First-principles data

Ag$_{4}$TiTe$_{4}$ (I$\bar{4}$2m) | r2SCAN+rVV10 | shear modulus: 12.3 GPa | elastic modulus (E): 33.9 GPa | Poisson's ratio ν: 0.37 | density ρ: 6.35 g/cm^3 | modulus of hydrostatic compression: 45.2 GPa | elastic anisotropy index Aᵁ: 0.34
Y$_{4}$Pd$_{3}$Al$_{16}$ (P4/mmm) | r2SCAN | closest Pd–Al contact distance: 2.49 Å | nearest-neighbour spacing d(Al–Al): 2.63 Å | closest Y–Al contact distance: 3.03 Å
Sc$_{2}$Pt$_{4}$GaGe (Amm2) | r2SCAN | density of states at the Fermi energy: 0.28 per eV per atom
Ba$_{7}$Sn$_{3}$N$_{2}$ (Cmmm) | r2SCAN | closest Ba–N contact distance: 2.50 Å | nearest-neighbour spacing d(Sn–Sn): 3.34 Å | closest Ba–Sn contact distance: 3.66 Å
double perovskite Sr$_{2}$CaMoO$_{6}$ | r2SCAN | shear modulus: 63.1 GPa | elastic modulus (E): 162 GPa | Poisson's ratio ν: 0.29 | density ρ: 4.90 g/cm^3 | modulus of hydrostatic compression: 126 GPa | elastic anisotropy index Aᵁ: 0.20
BiFe$_{2}$Si$_{2}$O$_{9}$ (P1) | r2SCAN+U+rVV10 | occupation n_3p per Si atom: 0.9 | barycentre of the filled part of the Si 3p band referenced to the valence band edge E$_{v}$: -5.93 eV | occupation n_2p per O atom: 5.1 | barycentre of the filled part of the O 2p band referenced to the valence band edge E$_{v}$: -3.44 eV
CuZrVS4 (Imma) | r2SCAN | E$_{f}$: -1.3 eV per atom
TiCoNiZn (F$\bar{4}$3m) | r2SCAN | second-order elastic constant C$_{11}$: 240 GPa | second-order elastic constant C$_{12}$: 137 GPa | second-order elastic constant C$_{44}$: 119 GPa
ThAl (Cmcm) | r2SCAN | occupation n_6d per Th atom: 2.9 | DOS-weighted average of E − E$_{F}$ over occupied Th 6d states: -1.55 eV | occupation n_5f per Th atom: 0.3 | DOS-weighted average of E − E$_{F}$ over occupied Th 5f states: -1.12 eV | occupation n_3p per Al atom: 2.1 | DOS-weighted average of E − E$_{F}$ over occupied Al 3p states: -1.86 eV
BaMgGa2Al (I-4m2) | r2SCAN | V$_{zz}$(Al): -0.91 ×10²¹ V/m² | electric field gradient asymmetry η at the aluminum nucleus: 0.00 | magnitude of the Al quadrupole coupling constant: 3.24 MHz | highest-frequency Al NQR line: 0.971 MHz
Li$_{2}$CrUS$_{4}$ (P2/m) | r2SCAN | calculated VBM–CBM gap: 0.0 eV
SiAsSe$_{3}$ (R$\bar{3}$) | GW (G₀W₀@r2SCAN) | calculated minimum direct band gap: 2.18 eV | quasiparticle residue at the top of the valence band: 0.77 | quasiparticle weight at the conduction band minimum: 0.78 | calculated band gap with SOC: 2.01 eV | calculated lowest direct energy gap with spin–orbit effects: 2.14 eV
Lu$_{2}$FeTiO$_{6}$ (P$\bar{1}$) | r2SCAN+U | ΔE to next VB (same spin): 1.00 eV
NaLiY$_{2}$F$_{8}$ (Cmcm) | r2SCAN | electron effective mass along the c axis: 0.62 m0 | m$_{e}$*[010]: 0.68 m0 | conduction-band effective mass along a: 0.73 m0
C$_{17}$H$_{17}$N$_{3}$O$_{2}$S (P2$_{1}$) | r2SCAN+rVV10 | formation energy relative to the convex hull: 281 meV/atom | E$_{coh}$ per atom: 4.88 eV per atom | density ρ: 1.34 g/cm^3
TaAlB4 (Immm) | r2SCAN | V$_{zz}$(Al): 1.42 ×10²¹ V/m² | electric field gradient asymmetry η at the aluminum nucleus: 0.63 | magnitude of the Al quadrupole coupling constant: 5.04 MHz | highest-frequency Al NQR line: 1.42 MHz | V$_{zz}$(B): 0.84 ×10²¹ V/m² | electric field gradient asymmetry η at the boron nucleus: 0.34
C$_{13}$H$_{15}$NO$_{5}$ (P$\bar{1}$) | r2SCAN + spin-orbit coupling | magnitude of the valence-band spin splitting: 0.00 meV | valence-band spin-splitting coefficient α: 0.00 eV Å | magnitude of the conduction-band spin splitting: 0.00 meV | conduction-band spin-splitting constant α: 0.00 eV Å
spinel CuCo$_{2}$Se$_{4}$ (Fd$\bar{3}$m) | r2SCAN | σ$_{abs}$/V for a small spherical nanoparticle in water at λ = 400–700 nm: 16 μm²/μm³ | σ$_{abs}$/V for a small spherical nanoparticle in water at λ = 700–1350 nm: 5.8 μm²/μm³
Ce2Si2IBr (P3m1) | HSE06 | calculated VBM–CBM gap: 0.0 eV
Sr$_{4}$Mg$_{3}$F$_{14}$ (P$\bar{6}$2m) | HSE06 | calculated VBM–CBM gap: 9.3 eV
Na$_{2}$Ag$_{2}$HgCl$_{6}$ (C2/m) | r2SCAN+rVV10 | hole mass 7° off the ab-plane normal: 1.6 m0 | hole effective mass along the b axis: 1.9 m0 | m$_{h}$* (7° from a): 6.4 m0
RhTi6S12 (C2/m) | r2SCAN | CIELAB lightness L*: 66 | redness (a*): 3 | colour coordinate b*: 1 | chroma in the CIE L*a*b* colour space: 3
Cs2Tl2CaCl6 (C2/m) | r2SCAN+rVV10 | calculated minimum direct band gap: 4.26 eV | calculated band gap with SOC: 3.94 eV
BaIn$_{4}$Sn$_{3}$ (P4/mmm) | r2SCAN (remark: metallic, and in good metals electrons carry most of the heat) | B/G: 3.17 | longitudinal speed of sound: 2.99 km/s | sound velocity v$_{T}$ (shear mode): 1.41 km/s | average acoustic velocity: 1.59 km/s | Debye temperature: 150 K | lower limit of lattice thermal conductivity: 0.33 W m⁻¹ K⁻¹